Calculated properties

cubic Ba2HfZrO6 [Fm-3m] (-3% biaxial strain parallel to (001), zero out-of-plane strain) was studied in BEEF-vdW (remark: without LO-TO splitting), where its highest zone-center phonon frequency equals 862 cm⁻¹.
rhombohedral RbInO2 [R-3m] was studied in DFT-PBEsol, where its shear modulus (Hill average) equals 48.44 GPa, its Young's modulus (Hill average) equals 124.3 GPa, its elastic constant C11 equals 176.2 GPa, its elastic constant C12 equals 72.69 GPa and its elastic constant C13 equals 48.02 GPa.
Within SevenNet-0 (machine-learned potential), hexagonal TaRh3 [P63/mmc] (lattice fixed to that of WRh3) (remark: without LO-TO splitting) is found to have a highest zone-center phonon frequency of 211 cm⁻¹.
tetragonal TiZn2Si [P4/mmm] was studied in hybrid DFT (HSE06), where its lowest optical phonon at the zone centre (negative if imaginary) equals 155.1 cm⁻¹.
Within PBEsol+DMFT, MoVTe4 [P-6m2] (-4.5% uniaxial strain along [1-100], other dimensions held) is found to have a largest lasting moment of a d shell in the paramagnet of 0.751 μB, a largest instantaneous moment of a d shell of 2.007 μB and a mass enhancement of the quasiparticles of 1.665.
Within DFT (LDA), trigonal ScAgS2 [P-3m1] is found to have an elastic Debye temperature of 304.7 K.
rhombohedral Ti2Pt2GeSi [R3m] (-1.5% axial strain in the [0001] direction) was studied in DFT (r2SCAN), where its mean transverse strain equals 0.415 %.
Within PET-OMat-S (machine-learned potential), triclinic CsMgBeCl5 [P1] is found to have a bulk modulus of 7 GPa.
trigonal TeAsCl [P3m1] was studied in HSE06+D3, where its lattice constant a equals 3.875 Å, its lattice constant c equals 6.182 Å, its density equals 4.916 g/cm³, its mean distance to the nearest neighbour equals 2.745 Å and its mean distance from As to its 6 nearest neighbours equals 2.748 Å.
rocksalt scandium phosphide [Fm-3m] was studied in PET-OMat-S (machine-learned potential) (remark: without LO-TO splitting), where its highest zone-center phonon frequency equals 272 cm⁻¹.
Within hybrid DFT (HSE06), Ba3Ta2O8 [R-3m] (remark: doubtful: it includes the strain energy of another functional's geometry) is found to have a formation energy of -3.06 eV per atom.
Within PET-OMat-S (machine-learned potential), monoclinic MgAgScTe3 [Cm] is found to have a formation energy of -0.73 eV per atom.